DFT results

At the PET-MAD-S 1.6 (machine-learned potential) level, Na2RaSnSe4 (No. 121) shows a Hill-averaged shear modulus G_H of 9.93 GPa, a Hill-averaged Young's modulus of 26.45 GPa, a single-crystal elastic constant C11 of 51.24 GPa, a single-crystal elastic constant C12 of 15.35 GPa, a single-crystal elastic constant C13 of 17.55 GPa and a single-crystal elastic constant C33 of 34.95 GPa.

At the r2SCAN+SOC level, a Sr3Mg2Au3Sn(010) slab (No. 38) (13.5 Å thick layer) shows a N(E) within ~0.2 eV of E_F of 0.577 states/eV per atom.

According to GGA-PBEsol, a P-on-As substitution in Zr3CAs (No. 63) (1 out of 6) has a N(E) within ~0.4 eV of E_F of 0.441 states/eV per atom.

At the GGA-PBEsol level, a film with its surfaces parallel to the (100) planes of CaMgBi (thickness: approx. 9 Å, indexing: ordered cell) shows a computed band gap E_g of 0.00 eV.

According to MS-PBEl, a neutral Mo antisite on the Ta site in TaW5Mo2 (No. 139) (32-atom simulation cell, with respect to the elemental phases) (remark: doubtful: it includes the strain energy of another functional's geometry) has a formation energy of 0.34 eV.

At the GGA-PBEsol level, La4SiAs2Se (No. 10) (remark: doubtful: the average over energy may be far from the value at the Fermi level itself, and can even change the other way) shows a N(E) within ~0.4 eV of E_F of 0.333 states/eV per atom.

At the LDA level, a neutral Zn-site vacancy (next to 1 Ti and 10 Zn) in TiZn6 (No. 166) (in the zinc-rich limit, using a cell of 28 atoms) (remark: doubtful: it includes the strain energy of another functional's geometry) shows a formation energy of 1.52 eV.

According to GGA-PBEsol, a SrFe2P2(101) slab (No. 139) (10.7 Å thick layer) has a specific surface energy of 1.74 J/m^2.

At the EV93 level, an anticotunnite lithium oxide(001) slab (8.7 Å thick layer) shows a computed minimum direct energy gap of 2.203 eV.

According to SOGGA, a CaHgO2(11-20) slab (No. 194) (8.9 Å thick layer) has a computed minimum direct energy gap of 2.072 eV.

According to mBEEF, a Ta2CN(110) slab (No. 36) (12.4 Å thick layer) has a N(E) within ~0.2 eV of E_F of 0.432 states/eV per atom.

According to HISS, a two-dimensional crystal of In2ZrI6 (No. 148) (layer number N = 1) has an EA of 3.90 eV.

According to GGA-PBEsol, a (11-20) film of Li2TlAsI6 (about 11 Å thick (on the ordered crystal's own axes), with Br for the outermost I) (remark: doubtful: a label or description may not fit the structure that was computed) has a computed band gap E_g of 1.76 eV.

According to HSE06, an Ag-on-Mg substitution in MgCdZnO3 (No. 12) (1 out of 6) (remark: doubtful) has a computed maximum gap around the Fermi energy of 1.419 eV.

According to r²SCAN, a LaIrGeN(100) slab (No. 129) (12.1 Å thick layer) has a specific surface energy of 1.35 J/m^2.

At the HSE06 level, a Ca2AuGa(110) slab (No. 123) (10.1 Å thick layer) shows a computed band gap E_g of 0.00 eV.

According to r²SCAN, the (100) surface of VWRu (P4/nmm) (4.5 Å film) (remark: doubtful) has a specific surface energy of 3.27 J/m^2.

According to r²SCAN, Bi substituting for As (site 3 of 3) in Ga7P2As5 (I-4m2) (1 in 10) has a computed maximum gap around the Fermi energy of 0.849 eV and a computed HOMO-LUMO gap of 0.849 eV.

At the GGA-PBEsol level, BaAu2SnSe2S2 (No. 5) shows a volume of 26.9 Å^3/atom.

According to r²SCAN, a Zr3Co2PdAl3(10-10) slab (No. 189) (6.0 Å thick layer) has a vacuum work function of 3.59 eV.

According to r2SCAN+D3(BJ), a S-on-Se substitution (4-fold site) in sodium tetraselenide (No. 122) (1 out of 32) has a substitutional energy of -0.13 eV.

At the SevenNet-0 (machine-learned potential) level, Na substituting for Nb in NbS (P3m1) (1 in 18) shows a substitutional energy of -0.06 eV.

At the GGA-PBEsol level, an InGaAs2(110) slab (No. 122) (12.5 Å thick layer) shows an EA of 4.15 eV.

According to r2SCAN+rVV10, a two-dimensional crystal of Ni3GaTe2 (No. 194) (2-layer slab) has a cleavage energy E_cl of 0.47 J/m^2.

According to GGA-PBEsol, a neutral Cu-site vacancy (site 2 of 2) in NiCu2Si (No. 119) (32 atoms per supercell) has a N(E) within ~0.4 eV of E_F of 0.441 states/eV per atom.

According to r²SCAN, the (100) surface of Li2EuGeS4 (I-42m) (6.5 Å film) has a specific surface energy of 0.47 J/m^2.

At the GGA-PBEsol level, wolframite-type MgMoO4 (P2/c) shows a Hill-averaged shear modulus G_H of 42.79 GPa, a Hill-averaged Young's modulus of 116.5 GPa and a ν_VRH of 0.361.

At the GGA-PBEsol level, hcp aluminum shows an a of 2.840 Å, a lattice parameter c of 4.673 Å, a mass density of 2.746 g/cm³, a ⟨d_NN⟩ of 2.840 Å and a mean nearest-neighbour (NN) distance of aluminum for a coordination number of 12 of 2.847 Å. When Al (fcc, Fm-3m) is measured, the density is 2.7 g/cm³.

At the PET-OMat-S (machine-learned potential) level, a N-on-C substitution in Hf4ZrC4 (No. 87) (1 out of 16) shows a substitutional energy of -1.93 eV.

At the PET-MAD-S 1.6 (machine-learned potential) level, AgAu8Cu6 (No. 148) shows an E_f of 0.06 eV/atom.

According to MACE-MPA-0 (machine-learned potential), Zr3W3N4 (No. 5) has an E_f of -0.83 eV/atom.

According to PBEsol+SOC, a substitutional Y impurity in diamond cubic tin (1 out of 32) (remark: doubtful) has a N(E) within ~0.4 eV of E_F of 0.223 states/eV per atom.